First-principles data

[r2SCAN+SOC] ordered In0.25Ga0.5Al0.25As0.25Sb0.75 (Cm, #8) (remark: doubtful: it includes the strain energy of another functional's geometry): Ga3AlAsSb3–In3AlAsSb3 mixing energy (Cm endmembers as reference) = -11.56 meV atom⁻¹